Relaxed structures from a DFT study of atomic H adsorbed on Si-terminated CoSi2(111) precovered with 8.1 H per nm²

They can include metastable forms and reference structures, such as a clean host or a free molecule. Learned potentials proposed many of the starting structures, and made any amorphous part.

A slab (Co48H13Si96), relaxed in rev-vdW-DF2 with the first 72 atoms held:
157
Lattice="13.1029 0 0 -6.5515 11.3475 0 0 0 25" pbc="T T F"
Si 4.368 0 6
Si 10.919 0 6
Si 1.092 1.891 6
Si 7.643 1.891 6
Si -2.184 3.783 6
Si 4.368 3.783 6
Si 1.092 5.674 6
Si 7.643 5.674 6
Si -2.184 7.565 6
Si 4.368 7.565 6
Si -5.46 9.456 6
Si 1.092 9.456 6
Co 2.184 0 6.772
Co 8.735 0 6.772
Co -1.092 1.891 6.772
Co 5.46 1.891 6.772
Co 2.184 3.783 6.772
Co 8.735 3.783 6.772
Co -1.092 5.674 6.772
Co 5.459 5.674 6.772
Co -4.368 7.565 6.772
Co 2.184 7.565 6.772
Co -1.092 9.456 6.772
Co 5.459 9.456 6.772
Si 0 0 7.544
Si 6.551 0 7.544
Si 3.276 1.891 7.544
Si 9.827 1.891 7.544
Si 0 3.783 7.544
Si 6.551 3.783 7.544
Si -3.276 5.674 7.544
Si 3.276 5.674 7.544
Si 0 7.565 7.544
Si 6.551 7.565 7.544
Si -3.276 9.456 7.544
Si 3.276 9.456 7.544
Si 2.184 0 9.088
Si 8.735 0 9.088
Si -1.092 1.891 9.088
Si 5.46 1.891 9.088
Si 2.184 3.783 9.088
Si 8.735 3.783 9.088
Si -1.092 5.674 9.088
Si 5.459 5.674 9.088
Si -4.368 7.565 9.088
Si 2.184 7.565 9.088
Si -1.092 9.456 9.088
Si 5.459 9.456 9.088
Co 0 0 9.861
Co 6.551 0 9.861
Co 3.276 1.891 9.861
Co 9.827 1.891 9.861
Co 0 3.783 9.861
Co 6.551 3.783 9.861
Co -3.276 5.674 9.861
Co 3.276 5.674 9.861
Co 0 7.565 9.861
Co 6.551 7.565 9.861
Co -3.276 9.456 9.861
Co 3.276 9.456 9.861
Si 4.368 0 10.633
Si 10.919 0 10.633
Si 1.092 1.891 10.633
Si 7.643 1.891 10.633
Si -2.184 3.783 10.633
Si 4.368 3.783 10.633
Si 1.092 5.674 10.633
Si 7.643 5.674 10.633
Si -2.184 7.565 10.633
Si 4.368 7.565 10.633
Si -5.46 9.456 10.633
Si 1.092 9.456 10.633
Si 0.003 0.004 12.168
Si 6.551 0.004 12.17
Si 3.279 1.893 12.162
Si 9.831 1.896 12.162
Si 0.014 3.786 12.167
Si 6.553 3.785 12.174
Si -3.271 5.675 12.17
Si 3.28 5.681 12.17
Si 0.003 7.569 12.16
Si 6.552 7.569 12.162
Si -3.28 9.451 12.167
Si 3.273 9.471 12.167
Co -2.164 3.79 12.949
Co 4.36 7.584 12.949
Co -2.185 11.337 12.95
Co 10.926 0.004 12.965
Co 1.093 1.895 12.964
Co 7.641 1.895 12.958
Co 4.372 3.792 12.958
Co 1.1 5.675 12.964
Co 7.65 5.674 12.957
Co -2.186 7.569 12.963
Co -5.457 9.464 12.965
Co 1.096 9.467 12.964
Si 2.188 0.006 13.712
Si 8.736 0.017 13.72
Si -1.089 1.897 13.713
Si 5.456 1.895 13.697
Si 2.199 3.785 13.72
Si 8.745 3.782 13.695
Si -1.084 5.682 13.708
Si 5.465 5.687 13.694
Si 2.183 7.573 13.71
Si 8.73 7.562 13.718
Si -1.087 9.456 13.709
Si 5.463 9.461 13.713
Si 1.068 1.889 15.225
Si 7.588 1.92 15.237
Si -2.152 3.805 15.21
Si 4.421 3.814 15.237
Si 1.111 5.646 15.223
Si 7.646 5.61 15.236
Si -2.216 7.561 15.222
Si 4.331 7.58 15.209
Si -5.449 9.476 15.226
Si 1.106 9.484 15.223
Si -2.178 11.307 15.21
Si 4.381 11.326 15.226
Co 8.733 0.011 16.134
Co -1.09 1.889 16.137
Co 5.421 1.865 16.06
Co 2.194 3.777 16.135
Co 8.775 3.761 16.057
Co -1.081 5.68 16.13
Co 5.458 5.719 16.055
Co 2.173 7.569 16.133
Co 8.727 7.556 16.134
Co -1.091 9.443 16.132
Co 5.458 9.457 16.139
Co -4.369 11.345 16.136
Si 6.542 0.006 16.593
Si 3.281 1.885 16.596
Si 9.829 1.899 16.596
Si 0.007 3.782 16.618
Si 3.289 5.678 16.591
Si 9.827 5.659 16.59
Si 0 7.564 16.612
Si 6.544 7.562 16.595
Si -3.281 9.449 16.617
Si 3.272 9.463 16.62
Si -6.551 11.346 16.625
Si 6.551 3.783 16.782
H 2.585 0.664 17.544
H 9.108 0.691 17.545
H 4.73 1.875 17.508
H 11.233 1.904 17.545
H 2.594 3.111 17.546
H 9.106 3.155 17.506
H -0.706 6.342 17.549
H 5.814 6.307 17.505
H 7.95 7.538 17.545
H 5.833 8.771 17.546
H 1.412 7.561 17.55
H -0.707 8.786 17.55
H 6.548 3.783 18.288

A slab (Co48H13Si96), relaxed in rev-vdW-DF2 with the first 72 atoms held:
157
Lattice="13.1029 0 0 -6.5515 11.3475 0 0 0 25" pbc="T T F"
Si 4.368 0 6
Si 10.919 0 6
Si 1.092 1.891 6
Si 7.643 1.891 6
Si -2.184 3.783 6
Si 4.368 3.783 6
Si 1.092 5.674 6
Si 7.643 5.674 6
Si -2.184 7.565 6
Si 4.368 7.565 6
Si -5.46 9.456 6
Si 1.092 9.456 6
Co 2.184 0 6.772
Co 8.735 0 6.772
Co -1.092 1.891 6.772
Co 5.46 1.891 6.772
Co 2.184 3.783 6.772
Co 8.735 3.783 6.772
Co -1.092 5.674 6.772
Co 5.459 5.674 6.772
Co -4.368 7.565 6.772
Co 2.184 7.565 6.772
Co -1.092 9.456 6.772
Co 5.459 9.456 6.772
Si 0 0 7.544
Si 6.551 0 7.544
Si 3.276 1.891 7.544
Si 9.827 1.891 7.544
Si 0 3.783 7.544
Si 6.551 3.783 7.544
Si -3.276 5.674 7.544
Si 3.276 5.674 7.544
Si 0 7.565 7.544
Si 6.551 7.565 7.544
Si -3.276 9.456 7.544
Si 3.276 9.456 7.544
Si 2.184 0 9.088
Si 8.735 0 9.088
Si -1.092 1.891 9.088
Si 5.46 1.891 9.088
Si 2.184 3.783 9.088
Si 8.735 3.783 9.088
Si -1.092 5.674 9.088
Si 5.459 5.674 9.088
Si -4.368 7.565 9.088
Si 2.184 7.565 9.088
Si -1.092 9.456 9.088
Si 5.459 9.456 9.088
Co 0 0 9.861
Co 6.551 0 9.861
Co 3.276 1.891 9.861
Co 9.827 1.891 9.861
Co 0 3.783 9.861
Co 6.551 3.783 9.861
Co -3.276 5.674 9.861
Co 3.276 5.674 9.861
Co 0 7.565 9.861
Co 6.551 7.565 9.861
Co -3.276 9.456 9.861
Co 3.276 9.456 9.861
Si 4.368 0 10.633
Si 10.919 0 10.633
Si 1.092 1.891 10.633
Si 7.643 1.891 10.633
Si -2.184 3.783 10.633
Si 4.368 3.783 10.633
Si 1.092 5.674 10.633
Si 7.643 5.674 10.633
Si -2.184 7.565 10.633
Si 4.368 7.565 10.633
Si -5.46 9.456 10.633
Si 1.092 9.456 10.633
Si 0 0.004 12.17
Si 6.554 0.004 12.168
Si 3.279 1.896 12.162
Si 9.83 1.893 12.162
Si 0.002 3.785 12.174
Si 6.566 3.786 12.167
Si -3.272 5.681 12.17
Si 3.281 5.675 12.17
Si 0 7.569 12.162
Si 6.554 7.569 12.16
Si -3.278 9.471 12.167
Si 3.271 9.451 12.167
Co 4.387 3.79 12.949
Co -2.192 7.584 12.949
Co 4.366 11.337 12.95
Co 4.374 0.004 12.965
Co 1.09 1.895 12.958
Co 7.644 1.895 12.964
Co -2.18 3.792 12.958
Co 1.099 5.674 12.957
Co 7.652 5.675 12.964
Co 4.365 7.569 12.963
Co -5.455 9.467 12.964
Co 1.095 9.464 12.965
Si 2.184 0.017 13.72
Si 8.739 0.006 13.712
Si 5.462 1.897 13.713
Si 12.007 1.895 13.697
Si 2.194 3.782 13.695
Si 8.751 3.784 13.72
Si -1.087 5.687 13.694
Si 5.467 5.682 13.708
Si -4.369 7.573 13.71
Si 2.179 7.562 13.718
Si -1.088 9.461 13.713
Si 5.464 9.456 13.709
Si 1.036 1.921 15.237
Si 7.619 1.889 15.225
Si -2.13 3.813 15.237
Si 4.399 3.804 15.21
Si 1.094 5.61 15.236
Si 7.663 5.646 15.223
Si -2.221 7.58 15.209
Si 4.336 7.561 15.222
Si -5.446 9.484 15.223
Si 1.102 9.476 15.226
Si -2.171 11.326 15.226
Si 4.374 11.307 15.21
Co 2.182 0.011 16.134
Co 5.462 1.889 16.137
Co 11.973 1.865 16.06
Co 2.223 3.761 16.057
Co 8.746 3.777 16.134
Co -1.093 5.719 16.055
Co 5.47 5.68 16.13
Co 2.176 7.556 16.134
Co 8.725 7.569 16.133
Co 5.46 9.443 16.132
Co -1.093 9.457 16.139
Co 2.183 11.344 16.136
Si 13.093 0.006 16.593
Si 3.277 1.899 16.596
Si 9.833 1.885 16.596
Si 6.558 3.782 16.618
Si -3.263 5.678 16.591
Si 3.275 5.659 16.59
Si -0.007 7.562 16.595
Si 6.552 7.564 16.612
Si 3.271 9.449 16.617
Si -3.28 9.463 16.62
Si 0.001 11.346 16.624
Si -0.001 3.783 16.783
H 2.557 0.69 17.545
H 9.137 0.664 17.544
H 4.681 1.904 17.546
H 11.281 1.876 17.508
H 9.145 3.111 17.546
H 2.554 3.155 17.506
H -0.737 6.306 17.505
H 5.845 6.342 17.549
H 1.399 7.538 17.545
H -0.718 8.771 17.546
H 7.963 7.561 17.55
H 5.845 8.786 17.55
H -0.003 3.783 18.288

A slab (Co48H13Si96), relaxed in rev-vdW-DF2 with the first 72 atoms held:
157
Lattice="13.1029 0 0 -6.5515 11.3475 0 0 0 25" pbc="T T F"
Si 4.368 0 6
Si 10.919 0 6
Si 1.092 1.891 6
Si 7.643 1.891 6
Si -2.184 3.783 6
Si 4.368 3.783 6
Si 1.092 5.674 6
Si 7.643 5.674 6
Si -2.184 7.565 6
Si 4.368 7.565 6
Si -5.46 9.456 6
Si 1.092 9.456 6
Co 2.184 0 6.772
Co 8.735 0 6.772
Co -1.092 1.891 6.772
Co 5.46 1.891 6.772
Co 2.184 3.783 6.772
Co 8.735 3.783 6.772
Co -1.092 5.674 6.772
Co 5.459 5.674 6.772
Co -4.368 7.565 6.772
Co 2.184 7.565 6.772
Co -1.092 9.456 6.772
Co 5.459 9.456 6.772
Si 0 0 7.544
Si 6.551 0 7.544
Si 3.276 1.891 7.544
Si 9.827 1.891 7.544
Si 0 3.783 7.544
Si 6.551 3.783 7.544
Si -3.276 5.674 7.544
Si 3.276 5.674 7.544
Si 0 7.565 7.544
Si 6.551 7.565 7.544
Si -3.276 9.456 7.544
Si 3.276 9.456 7.544
Si 2.184 0 9.088
Si 8.735 0 9.088
Si -1.092 1.891 9.088
Si 5.46 1.891 9.088
Si 2.184 3.783 9.088
Si 8.735 3.783 9.088
Si -1.092 5.674 9.088
Si 5.459 5.674 9.088
Si -4.368 7.565 9.088
Si 2.184 7.565 9.088
Si -1.092 9.456 9.088
Si 5.459 9.456 9.088
Co 0 0 9.861
Co 6.551 0 9.861
Co 3.276 1.891 9.861
Co 9.827 1.891 9.861
Co 0 3.783 9.861
Co 6.551 3.783 9.861
Co -3.276 5.674 9.861
Co 3.276 5.674 9.861
Co 0 7.565 9.861
Co 6.551 7.565 9.861
Co -3.276 9.456 9.861
Co 3.276 9.456 9.861
Si 4.368 0 10.633
Si 10.919 0 10.633
Si 1.092 1.891 10.633
Si 7.643 1.891 10.633
Si -2.184 3.783 10.633
Si 4.368 3.783 10.633
Si 1.092 5.674 10.633
Si 7.643 5.674 10.633
Si -2.184 7.565 10.633
Si 4.368 7.565 10.633
Si -5.46 9.456 10.633
Si 1.092 9.456 10.633
Si 0.001 0.001 12.165
Si 6.556 0.006 12.166
Si 3.271 1.888 12.178
Si 9.839 1.898 12.167
Si 0 3.802 12.17
Si 6.548 3.774 12.177
Si -3.265 5.681 12.163
Si 3.276 5.676 12.177
Si 0.001 7.582 12.174
Si 6.55 7.561 12.176
Si -3.277 9.46 12.177
Si 3.286 9.469 12.166
Co 1.084 1.908 12.939
Co 7.647 5.668 12.933
Co 7.643 9.447 12.948
Co 4.367 -0.001 12.958
Co 10.918 0.013 12.962
Co 7.666 1.899 12.952
Co -2.179 3.786 12.961
Co 4.364 3.774 12.957
Co 1.089 5.696 12.96
Co -2.176 7.579 12.961
Co 4.364 7.577 12.951
Co 1.109 9.464 12.954
Si 2.179 0.004 13.689
Si 8.739 0.009 13.726
Si -1.08 1.9 13.727
Si 5.464 1.884 13.706
Si 2.184 3.791 13.704
Si 8.739 3.79 13.719
Si -1.093 5.693 13.725
Si 5.454 5.668 13.695
Si -4.363 7.563 13.706
Si 2.19 7.573 13.724
Si -1.087 9.474 13.719
Si 5.47 9.462 13.718
Si 10.91 0.024 15.219
Si 1.112 1.913 15.211
Si 7.672 1.909 15.221
Si 10.909 3.759 15.217
Si 1.075 5.688 15.239
Si 7.621 5.657 15.197
Si -2.192 7.627 15.244
Si 4.38 7.577 15.227
Si -5.42 9.41 15.234
Si 1.118 9.444 15.215
Si 4.343 3.713 15.268
Si -2.259 11.337 15.262
Co 2.124 0.004 16.007
Co 5.504 1.848 16.046
Co 5.452 5.662 16.022
Co -1.089 1.911 16.149
Co 2.166 3.802 16.059
Co 8.732 3.776 16.144
Co -1.122 5.676 16.113
Co 2.181 7.548 16.146
Co 8.723 7.523 16.071
Co -1.054 9.467 16.082
Co 5.464 9.47 16.108
Co 2.211 11.333 16.153
Si 0.01 0.005 16.59
Si 9.829 1.89 16.644
Si 0.005 3.807 16.606
Si 6.513 3.793 16.61
Si 3.313 5.654 16.623
Si 9.807 5.676 16.603
Si 6.522 7.529 16.608
Si -0.006 7.554 16.604
Si 3.297 9.442 16.623
Si 0.013 11.342 16.589
Si 3.297 1.894 16.776
Si -3.287 9.467 16.786
H 1.482 -0.001 17.477
H -0.671 1.243 17.548
H 5.834 1.253 17.502
H 1.464 3.816 17.518
H -1.86 5.675 17.538
H 9.092 6.929 17.52
H -0.736 10.112 17.518
H 5.858 10.109 17.53
H 1.421 11.333 17.549
H 9.108 4.46 17.553
H 2.618 8.181 17.565
H 3.296 1.874 18.281
H -3.292 9.489 18.291

A slab (Co48H13Si96), relaxed in rev-vdW-DF2 with the first 72 atoms held:
157
Lattice="13.1029 0 0 -6.5515 11.3475 0 0 0 25" pbc="T T F"
Si 4.368 0 6
Si 10.919 0 6
Si 1.092 1.891 6
Si 7.643 1.891 6
Si -2.184 3.783 6
Si 4.368 3.783 6
Si 1.092 5.674 6
Si 7.643 5.674 6
Si -2.184 7.565 6
Si 4.368 7.565 6
Si -5.46 9.456 6
Si 1.092 9.456 6
Co 2.184 0 6.772
Co 8.735 0 6.772
Co -1.092 1.891 6.772
Co 5.46 1.891 6.772
Co 2.184 3.783 6.772
Co 8.735 3.783 6.772
Co -1.092 5.674 6.772
Co 5.459 5.674 6.772
Co -4.368 7.565 6.772
Co 2.184 7.565 6.772
Co -1.092 9.456 6.772
Co 5.459 9.456 6.772
Si 0 0 7.544
Si 6.551 0 7.544
Si 3.276 1.891 7.544
Si 9.827 1.891 7.544
Si 0 3.783 7.544
Si 6.551 3.783 7.544
Si -3.276 5.674 7.544
Si 3.276 5.674 7.544
Si 0 7.565 7.544
Si 6.551 7.565 7.544
Si -3.276 9.456 7.544
Si 3.276 9.456 7.544
Si 2.184 0 9.088
Si 8.735 0 9.088
Si -1.092 1.891 9.088
Si 5.46 1.891 9.088
Si 2.184 3.783 9.088
Si 8.735 3.783 9.088
Si -1.092 5.674 9.088
Si 5.459 5.674 9.088
Si -4.368 7.565 9.088
Si 2.184 7.565 9.088
Si -1.092 9.456 9.088
Si 5.459 9.456 9.088
Co 0 0 9.861
Co 6.551 0 9.861
Co 3.276 1.891 9.861
Co 9.827 1.891 9.861
Co 0 3.783 9.861
Co 6.551 3.783 9.861
Co -3.276 5.674 9.861
Co 3.276 5.674 9.861
Co 0 7.565 9.861
Co 6.551 7.565 9.861
Co -3.276 9.456 9.861
Co 3.276 9.456 9.861
Si 4.368 0 10.633
Si 10.919 0 10.633
Si 1.092 1.891 10.633
Si 7.643 1.891 10.633
Si -2.184 3.783 10.633
Si 4.368 3.783 10.633
Si 1.092 5.674 10.633
Si 7.643 5.674 10.633
Si -2.184 7.565 10.633
Si 4.368 7.565 10.633
Si -5.46 9.456 10.633
Si 1.092 9.456 10.633
Si -0.001 0.004 12.165
Si 6.558 0.004 12.159
Si 3.274 1.886 12.163
Si 9.825 1.905 12.167
Si 0.003 3.788 12.168
Si 6.554 3.785 12.168
Si -3.27 5.678 12.163
Si 3.279 5.677 12.162
Si 0.015 7.57 12.166
Si 6.553 7.57 12.174
Si -3.271 9.458 12.171
Si 3.278 9.465 12.171
Co 4.371 3.774 12.946
Co -2.162 7.574 12.95
Co 4.371 0.002 12.96
Co 10.912 0.018 12.953
Co 1.093 1.899 12.96
Co 7.648 1.901 12.966
Co -2.175 3.785 12.967
Co 1.092 5.681 12.962
Co 7.642 5.677 12.956
Co 4.372 7.577 12.958
Co -5.455 9.459 12.962
Co 1.099 9.459 12.968
Si 2.183 0 13.712
Si 8.735 0.009 13.713
Si -1.088 1.894 13.718
Si 5.464 1.89 13.71
Si 2.189 3.789 13.705
Si 8.737 3.799 13.721
Si -1.088 5.68 13.715
Si 5.458 5.681 13.697
Si -4.357 7.566 13.691
Si 2.198 7.568 13.722
Si -1.084 9.465 13.714
Si 5.462 9.471 13.7
Si 10.893 0.014 15.221
Si 1.103 1.917 15.22
Si 7.651 1.922 15.226
Si -2.17 3.76 15.229
Si 4.384 3.76 15.197
Si 1.068 5.672 15.223
Si 7.588 5.697 15.234
Si -2.153 7.587 15.211
Si 4.414 7.59 15.236
Si 1.102 9.428 15.227
Si 7.644 9.397 15.249
Si -2.206 11.344 15.219
Co -4.327 7.534 16.043
Co 8.719 0.005 16.133
Co 5.447 1.883 16.143
Co 2.19 3.782 16.119
Co 8.733 3.789 16.137
Co 5.425 5.65 16.061
Co -1.086 5.669 16.139
Co 2.187 7.559 16.138
Co 5.441 9.487 16.063
Co -4.394 11.333 16.115
Co -1.094 1.894 16.151
Co -1.091 9.461 16.15
Si 6.546 0.003 16.612
Si 3.262 1.886 16.603
Si 9.823 1.894 16.627
Si 0.006 3.778 16.625
Si 6.542 3.787 16.599
Si -3.272 5.678 16.593
Si 3.282 5.667 16.594
Si 0.002 7.564 16.627
Si -3.297 9.438 16.588
Si 3.277 9.461 16.593
Si 6.553 11.327 16.591
Si 6.555 7.566 16.782
H 7.964 0.005 17.55
H 2.479 0.659 17.538
H 2.595 4.428 17.534
H 9.108 4.475 17.545
H -1.871 5.689 17.545
H 4.728 5.659 17.507
H -3.997 6.942 17.497
H 2.588 6.888 17.546
H 5.799 10.084 17.51
H 5.834 1.231 17.554
H 12.396 1.184 17.551
H -0.688 10.126 17.561
H 6.559 7.562 18.287
